When C2H8MgN2O4S2 in #14 (pressurized to 2 GPa) is calculated with rVV10 (remark: doubtful), the hole effective mass (harmonic mean over directions) is 3.259 m₀.

When As1 Pd1 Se1 in #198 is calculated with rSCAN, the density of electronic states g(E) within roughly 0.4 eV on either side of the Fermi level is 0.428 states/eV per atom.

When ordered K2Na0.25Li0.75As in #44 is calculated with PET-MAD-S 1.6 (machine-learned potential), the formation enthalpy is -0.55 eV/atom.

When As1 Sb1 Se1 Te2 in #5 is calculated with DFT-PBEsol, the computed E_g is 0.00 eV.

We ran DFT-PBEsol on C1 Mo3 N3 Nb1 in #156 and found that its volume is 10.2 Å3/atom.

We ran rVV10 on Fe7 Ni2 in #164 (+1.2% biaxial strain parallel to (0001)) and found that its density of electronic states g(E) within roughly 0.2 eV on either side of the Fermi level is 1.139 states/eV per atom, its degree of spin polarisation around E_F is -68.17 %, its maximum atom-resolved spin moment is 2.719 μB, its magnetocrystalline anisotropy energy (positive for an easy axis) is -0.018 meV per atom, its E_MCA/V (easy axis positive) is -0.243 MJ/m³ and its orbital moment m_orb of the most strongly magnetic element is 0.059 μB.

We ran DFT-r2SCAN on Cd2Zn5S7 in R3m and found that its a-axis lattice constant is 3.893 Å, its length of lattice vector c is 67.60 Å, its density is 4.358 g/cm3 and its average nearest-neighbor distance is 2.355 Å.

We ran DFT-PBEsol on Ge2 W1 in #139 (-2.4% biaxial strain parallel to (110)) and found that its density of electronic states g(E) within roughly 0.2 eV on either side of the Fermi level is 0.228 states/eV per atom, its average v_F is 4.581 10⁵ m/s, its energy relative to the unstrained structure is 28.20 meV per atom and its ⟨σ_∥⟩ (tension positive) is -13.39 GPa.

We ran MS0 on Br6 Pt1 Sr1 in #148 and found that its m_e* is 1.87 m₀.

We ran DFT-r2SCAN on Ag3 Au3 Sn2 in #160 (at the lattice parameters of Ag3Cu3Sn2) and found that its average nearest-neighbor distance is 2.757 Å and its average Au-site bond length (first coordination sphere) is 2.922 Å.

We ran HSE03 on Fe7 Pb1 in #139 and found that its density of electronic states g(E) within roughly 0.2 eV on either side of the Fermi level is 0.462 states/eV per atom, its degree of spin polarisation around E_F is -48.96 % and its maximum atom-resolved spin moment is 2.997 μB.

When C4 Mo1 Si1 Ti2 in #12 is calculated with DFT-PBEsol, the K_0 is 282 GPa.